Calculated properties

NiAl(110) on top of BeO(101̄0) by r²SCAN+rVV10 => minimum atom–atom distance between film and substrate 2.16 Å, interfacial dipole 0.97 eV
AgInSe₂(103) on top of AgGaSe₂(103) by r²SCAN+rVV10 => work of separation 1.22 J m⁻², d_min across the interface 2.40 Å, interfacial dipole -0.44 eV
interface between CuZn(110) and Al-terminated Ti₂AlC(0001) by r²SCAN+rVV10 => work of separation 2.66 J m⁻², min(W_sep, 2γ_metal) 2.66 J m⁻², angle of contact 50 degrees, film–substrate separation 2.04 Å
P-3m1 La2O3(0001) on P-3m1 CaCd2As2(0001) by r²SCAN+rVV10 with HSE06 band edges => valence band offset (film relative to the substrate) -3.13 eV, conduction band offset (film relative to the substrate) 1.23 eV
SrGd₂O₄(100) on top of BaNiF₆(112̄0) by r²SCAN+rVV10 with HSE06 band edges (remark: 4f levels left out) => valence band offset (film relative to the substrate) 2.83 eV, conduction band offset (film relative to the substrate) 3.93 eV
interface between Sb(0001) and K-terminated KMgF₃(001) by r²SCAN+rVV10 (remark: this method failed a lab check: a work of adhesion's change between two substrates) => work of separation 0.16 J m⁻², min(W_sep, 2γ_metal) 0.16 J m⁻², angle of contact 118 degrees
substitutional C on the As site at the Al₀.₅Ga₀.₅As/GaAs(001) interface, areal density 1.56 × 10¹⁴ cm⁻² by HSE06 => energy change on moving the impurity from the main interface site to the As site in the bulk of GaAs 0.21 eV, total energy with the impurity replacing As in the first atomic layer of GaAs minus that with it at the main interface site 0.13 eV, energy at the As site in the second atomic layer of Al₀.₅Ga₀.₅As relative to the main interface site 0.00 eV, energy change on moving the impurity from the main interface site to the As site in the bulk of Al₀.₅Ga₀.₅As 0.07 eV
interface between Pd(111) and Zr-terminated SrZrO₃(010) by r²SCAN+rVV10 (remark: this method failed a lab check: a work of adhesion's change between two substrates) => work of separation 1.46 J m⁻², min(W_sep, 2γ_metal) 1.46 J m⁻², angle of contact 103 degrees
In0.375Ga0.625As0.1875P0.8125/In0.6875Ga0.3125As0.25P0.75 on AlAs(001) by HSE06 with spin–orbit coupling => conduction band offset (second layer relative to the first layer) -0.267 eV, valence band offset (first layer relative to the second layer) -0.118 eV, theoretical bandgap of the first layer 1.736 eV, theoretical bandgap of the second layer 1.351 eV
tetragonal MoO₂(100) on top of SiGe(110) by r²SCAN+rVV10 (remark: this method failed a lab check: work of separation) => work of separation 1.59 J m⁻²
interface between Sb(0001) and TaN-terminated Ta₂N(1̄21̄1) by r²SCAN+rVV10 => work of separation 1.50 J m⁻², angle of contact 0 degrees, film–substrate separation 2.29 Å
sulfur replacing silicon at the interface between Ti₅Si₃(0001) and Si(111), areal density 0.49 × 10¹⁴ cm⁻² by r2SCAN (remark: another sort of site lies lower; the contact is strongly strained; an idealized interface; this method failed its lab check) => E(impurity at interface) − E(impurity in bulk Si) -3.61 eV, E_seg (relative to bulk Ti₅Si₃) -1.47 eV
NbIr/Ga₂AsP(110) by r²SCAN with HSE06 band edges (remark: this method failed its lab check) => n-type Schottky barrier height 0.88 eV, p-type Schottky barrier height 0.93 eV
Mg substituting for Al, Ga or In at the In₀.₅Al₀.₅P/In₀.₅Ga₀.₅P(001) interface, areal density 1.55 × 10¹⁴ cm⁻² by HSE06 => E_seg (relative to bulk In₀.₅Ga₀.₅P) 0.03 eV, E_seg (relative to bulk In₀.₅Al₀.₅P) -0.11 eV, energy change on moving the impurity from the interior of In₀.₅Ga₀.₅P to the interior of In₀.₅Al₀.₅P 0.14 eV
V₃Si/InAlP₂(001) by r2SCAN => interfacial energy γ 0.16 J m⁻²
GaSb(100) on top of BaZnOS(010) by r²SCAN+rVV10 => work of separation 0.53 J m⁻², minimum atom–atom distance between film and substrate 2.42 Å, interfacial dipole 0.87 eV
AlB2-type YSi₂(112̄0)/YSF(0001) interface by r²SCAN+rVV10 with HSE06 band edges (remark: this method failed a lab check: a barrier's change between two metals on one substrate) => n-type Schottky barrier height 0.55 eV, p-type Schottky barrier height 2.98 eV
Zn0.625Cd0.375Te/Cd0.375Mg0.625Se0.5Te0.5 on Zn0.5625Mg0.4375Te(001) by HSE06 with spin–orbit coupling => conduction band offset (second layer relative to the first layer) -0.119 eV, valence band offset (first layer relative to the second layer) 0.691 eV, theoretical bandgap of the first layer 1.620 eV, theoretical bandgap of the second layer 2.192 eV
SnS(100) on top of SiGe(110) by r²SCAN+rVV10 => work of separation 0.71 J m⁻², minimum atom–atom distance between film and substrate 2.16 Å, interfacial dipole -0.88 eV
Si with a Ta₀.₆La₀.₄O₂.₁ overlayer by r²SCAN with hybrid band edges (remark: a learned potential made the glass; this method failed its lab check) => conduction band offset (barrier for electrons) 1.12 eV, valence band offset (barrier for holes) 3.628 eV
junction between β-Ga₂O₃ and β-Al₀.₅In₀.₂₅Ga₁.₂₅O₃ on a (2̄01) β-Al₀.₅In₀.₂₅Ga₁.₂₅O₃ substrate by a dielectric-dependent hybrid with spin–orbit coupling (remark: this method failed a lab check: barrier for holes) => valence band offset (first layer relative to the second layer) -0.154 eV
interface between Rh(001) and CaTiO₃(001) by r²SCAN+rVV10 => film–substrate separation 1.95 Å
junction between BaTi₀.₂₅Zr₀.₇₅O₃ and YScO₃ on a (001) PrScO₃ substrate by a dielectric-dependent hybrid with spin–orbit coupling => valence band offset (first layer relative to the second layer) -0.155 eV, theoretical bandgap of the first layer 4.411 eV, theoretical bandgap of the second layer 6.354 eV
TaN(101̄1) [P6̄m2]/Pb₂O₃(100) interface by r²SCAN+rVV10 with HSE06 band edges (remark: this method failed a lab check: a barrier's change between two metals on one substrate) => n-type Schottky barrier height 0.52 eV, p-type Schottky barrier height 1.47 eV